DFT results

ZnGa$_2$Se$_4$ (zinc gallium selenide) [Fd$\bar{3}$m] (-3% uniaxial strain along [110]) was studied in PET-OMat-S (machine-learned potential), where its strain energy E$_s$ equals 4.328 meV per atom and its longitudinal stress in uniaxial tension (+) or compression (−) equals -2.073 GPa.

VSnPtSe$_6$ [Cm] (spins alternating (110) planes) was studied in rVV10, where its cell volume per atom equals 23.4 Å3/atom.

ScSCl [Pmmn] was studied in HSE06+D3, where its lattice constant a equals 3.681 Å, its lattice parameter b equals 5.089 Å, its c-axis lattice parameter equals 7.598 Å, its theoretical density equals 2.625 g/cc and its average distance from each atom to its closest neighbor equals 2.521 Å.

Pb5ZnSTe5 [P3m1] was studied in HSE06, where its calculated direct band gap equals 1.477 eV.

Within PBEsol+DMFT, CrSbF$_6$ [R$\bar{3}$] (on the lattice of MoSbF6) is found to have a largest lasting magnetic moment of any d shell in the paramagnetic regime of 2.960 Bohr magnetons and a highest instantaneous on-site magnetic moment of the d electrons of 3.044 Bohr magnetons.

Within N12, Ti$_4$Ir$_2$Si$_3$Ge [Amm2] is found to have a cell volume per atom of 14.5 Å3/atom.

Within LDA, Ca$_2$Pd$_3$As [R$\bar{3}$m] (remark: doubtful: it includes the strain energy of another functional's geometry) is found to have a ΔE$_f$ of -0.82 eV/atom.

SrCaZnP$_2$ [Cmc2$_1$] was studied in r2SCAN, where its cell volume per atom equals 23.4 Å3/atom.

ordered RhAl$_{0.625}$Ga$_{0.375}$ [P1] (P1 order with 50% unlike pairs) was studied in PET-OMAD-S+D3(BJ) (machine-learned potential), where its energy difference ΔE with respect to the P1 arrangement having 58% dissimilar-atom pairs equals -0.794 meV per atom.

Within HSE06, Cd2Al3GaSe8 [C2] is found to have a calculated energy band gap of 2.95 eV.

Zr$_2$Nb$_2$Ge$_3$ [C2/m] (+2.25% biaxial strain in the (001) plane, other dimensions held) was studied in r2SCAN, where its density of states N(E) averaged over approximately E$_F$ ± 0.2 eV equals 0.419 states/eV per atom, its strain energy E$_s$ equals 16.30 meV per atom and its average of the two in-plane principal stresses (tension taken as positive) equals 5.948 GPa.

Y2Mn2Ga2Si [C2/m] was studied in r2SCAN, where its theoretical density equals 5.912 g/cc, its average distance from each atom to its closest neighbor equals 2.440 Å, its lattice constant a equals 10.80 Å, its lattice parameter b equals 4.019 Å, its c-axis lattice parameter equals 7.248 Å and its ∠(a, c) of the conventional cell equals 125.6 degrees.